Simulation summary

crystal & space group & system & theory & remark & result \\
\hline
w-AlN & - & aluminum monovacancy, net spin moment: 1 μB for charge -2, 0 μB for charge -3, metastable defect configuration for charge -2 & DD-r2SCAN & such barriers missed their lab check, and real ones can be far lower & classical capture barrier from the configuration-coordinate curves (electron capture at charge -2) 1.60 eV; Marcus capture barrier (electron capture at charge -2) 1.69 eV; Marcus capture barrier (hole capture at charge -3) 1.87 eV \\
gas-phase dissociative electron attachment e⁻ + SiMeF2 → SiMeF⁻ + F & - & - & B2GP-PLYP-D3(BJ)//ωB97X-D3(BJ) & not checked against measurements & thermochemical threshold energy at 0 K 4.87 eV \\
β-Si3N4(0001) surface terminated with 6.0 NH2 and 6.0 NH per nm² & - & band of the rock of CH3 bonded to Si (the highest in wavenumber of 3 such; 2 modes per cell) at the reacting site after the step N-H* + SiMe2(NMe2)2 → N-SiMe2(NMe2)* + HNMe2, cell area 1.5 nm² & rev-vdW-DF2 & not checked against measurements; the product may have lower forms & infrared intensity (per cell, field normal to the surface) 6.3 km/mol \\
Pt(MeCp)Me3 adsorbed on amorphous HfO2 with 6.7 OH per nm² & - & molecular adsorption, coverage 0.84 nm⁻² & r2SCAN+rVV10 & one small patch, and a learned potential made the glass & deformation energy of the surface 0.03 eV; deformation energy of the adsorbate 0.04 eV; interaction energy of the deformed adsorbate and surface -1.14 eV; nonlocal dispersion term of the adsorption energy -0.71 eV \\
SiH3Cl on bare CoSi2(111) terminated by a Si-Co-Si trilayer & - & molecular adsorption, coverage 0.91 nm⁻² & r2SCAN+rVV10 & at best metastable, as a reacted form is lower in r2SCAN+rVV10 & deformation energy of the surface 0.00 eV; deformation energy of the adsorbate 0.00 eV; interaction energy of the deformed adsorbate and surface -0.29 eV; nonlocal dispersion term of the adsorption energy -0.20 eV; zero-point energy change on adsorption 0.01 eV; highest harmonic wavenumber of the adsorbate 2249 cm-1 \\
columnar-ordered Sc-substituted wurtzite GaN (Sc on 25% of cation sites, filled columns parallel to the c axis) & - & supercell of Ga36Sc12N48, σij = 0 for all components & DFT-PBEsol & not checked against measurements & static permittivity perpendicular to c (at fixed strain) 11.02; static permittivity along c (at fixed strain) 12.83 \\
3C-SiC & - & magnesium dopant on a carbon site, q = +4, Mg relaxed into a vacancy–Mg_i-like complex, phonon–electron scattering omitted, n_def = 1 × 10^20 cm^-3 & r2SCAN + T-matrix and Boltzmann transport & this method missed its lab check on dopants that give free carriers; the defect's scattering is probably a little low & mean phonon-defect scattering rate (2 THz) 0.94 ns⁻¹; mean phonon-defect scattering rate (3 THz) 9.7 ns⁻¹; mean phonon-defect scattering rate (4 THz) 230 ns⁻¹; mean phonon-defect scattering rate (6 THz) 86 ns⁻¹; mean phonon-defect scattering rate (8 THz) 170 ns⁻¹; mean phonon-defect scattering rate (12 THz) 180 ns⁻¹ \\
bixbyite In2O3 & - & tungsten dopant on an indium site, most stable configuration of each charge state & hybrid DFT (HSE06) & not checked against measurements & slope of the formation energy with tensile biaxial strain in the (001) plane (charge +3, Fermi level at the valence band top, minimum over orientations) -24 meV/%; slope of the formation energy with tensile biaxial strain in the (001) plane (charge +3, Fermi level at the valence band top, maximum over orientations) -7 meV/%; slope of the formation energy with tensile strain under uniaxial stress along [110] (charge +3, Fermi level at the valence band top, minimum over orientations) -10 meV/%; slope of the formation energy with tensile strain under uniaxial stress along [110] (charge +3, Fermi level at the valence band top, maximum over orientations) -2 meV/% \\
adsorbate-free Co(0001) surface & - & ordered monolayer of the carboxylic acid C5H10O2 (R-COOH → RCOO* + ½ H2, R = butyl), 4.76 molecules per square nanometre, with 1 in the computational cell & optB88-vdW on rev-vdW-DF2 geometries & not checked against measurements; uncertain by about 0.2 μB & change in the ferromagnetic slab's spin moment on coating -0.1 μB per molecule \\
the reaction PH2* → PH* + H* on Al/Rh-terminated RhAl(110) & - & - & r2SCAN+rVV10//rev-vdW-DF2 & not checked against measurements & reaction energy (each species adsorbed separately) 0.07 eV \\
Zr & #194 & migration of the hydrogen interstitial, excluding tunneling effects, slowest principal axis of D, little anisotropy & r2SCAN+rVV10 + harmonic transition-state theory on rescaled r2SCAN geometries and vibrations & the same calculation in r2SCAN missed its lab check on activation energies & log10 of the diffusivity in m²/s (100 °C) -12.7; log10 of the diffusivity in m²/s (400 °C) -9.8; log10 of the diffusivity in m²/s (800 °C) -8.5; activation energy of diffusion (Arrhenius slope at 400 °C) 0.48 eV; log10 of the diffusion prefactor D0 in m²/s (400 °C) -6.3 \\
gaseous RhF & - & name: rhodium monofluoride & B2GP-PLYP-D3(BJ)//ωB97X-D3(BJ) & not checked against measurements; a ground state's spin is unsure & adiabatic electron affinity 1.27 eV \\
one iodine atom incorporated on the iridium sublattice of IrAl at 4.4 Å below the Al/Ir-terminated (110) face & - & - & rev-vdW-DF2 & - & height of I above the clean surface's top atoms -4.17 Å; displacement of I from the lattice site 0.26 Å; distance from I to the nearest Al 2.78 Å; distance from I to the nearest Ir 2.86 Å; Bader charge of I -0.48 e; largest displacement of a host atom 0.36 Å \\
2H-WSe2 & - & niobium dopant on a tungsten site, dopant-favourable growth limit, (Δμ_Nb, Δμ_W) = (-1.6, -0.42) eV with respect to the elements & r2SCAN+rVV10 with HSE06 band edges & not checked against measurements & formation energy with Fermi level at valence band top (charge -1) 0.35 eV; formation energy with Fermi level in mid gap -0.40 eV \\
a stack of WS2, MoS2 and WS2 (bottom to top) in AbA BcB CbC stacking & - & sites lettered from the bottom, anions in capitals, strained to a common lattice & rev-vdW-DF2 with spin-orbit coupling & not checked against measurements & valence band maximum relative to the vacuum above (at Γ) -5.522 eV; share of the valence band maximum on layer 1 from the bottom 21 %; share of the valence band maximum on layer 2 from the bottom 53 %; share of the valence band maximum on layer 3 from the bottom 26 %; conduction band minimum relative to the vacuum above (at 0.53 of the way from Γ to K) -4.429 eV; share of the conduction band minimum on layer 1 from the bottom 30 % \\
amorphous Ta2O5 with 4.7 OH per 100 Å² of surface & - & reaction O-H* + MoOCl4 → O-MoOCl3* + HCl, A = 1.27 nm², P = 10 Pa & transition-state theory on optB88-vdW//r2SCAN+rVV10 & r2SCAN+rVV10 missed its lab check on sticking probabilities; a lower path may exist; a proton moves first, over the path's highest saddle; includes a surface proton's move; one patch of a glass that a learned potential made; other bonds change too; the slab has a lower form & log10 of the net rate per site in s⁻¹, ignoring competing reactions (150 °C) 4.2; log10 of the net rate per site in s⁻¹, ignoring competing reactions (250 °C) 4.2; log10 of the net rate per site in s⁻¹, ignoring competing reactions (350 °C) 4.1; log10 of the net rate per site in s⁻¹, ignoring competing reactions (450 °C) 4.1 \\